Simulation summary

At the RPA+ on r²SCAN's orbitals level, indium interstitial migration in zinc-blende boron nitride (triply positive) (remark: In r2SCAN a form with the displaced host atom further from the guest, or the host further rearranged, lies up to 0.3 eV below the lowest compact form; this method missed its lab check) shows a three-dimensional diffusion barrier of 4.88 eV.